- amorphous InGaZnO_x (In/Ga/Zn molar ratio 10/1/1), O atom (bonded to 3 In and 1 Zn; 3.32 Å from the defect) at an O vacancy holding two H (charge +2; as one H on metal and a hydroxyl; the missing O was bonded to 2 Ga and 1 Zn; nearest metals Ga at 1.8 Å, Zn at 1.9 Å, Ga at 2.8 Å, Ga at 3.2 Å and In at 3.5 Å): HSE06 on r2SCAN geometries (remark: such values missed their lab check; a learned potential made the glass) ¹⁷O NMR quadrupolar coupling parameter C_Q 2.72 MHz
- monoclinic HfO2, Al–Ca defect pair (Al_Hf–Ca_Hf), charge -3, atom: O with 1 Al at 1.82 Å, 1 Hf at 2.01 Å and 1 Ca at 2.31 Å, 1.8 Å from the defect: PBEsol ΔSCF on r2SCAN geometries (remark: such values missed their lab check) oxygen 1s core-electron binding energy minus its value at the same site in the defect-free lattice -1.39 eV, O 1s core-level binding energy shift relative to the average over O sites in the perfect crystal -1.63 eV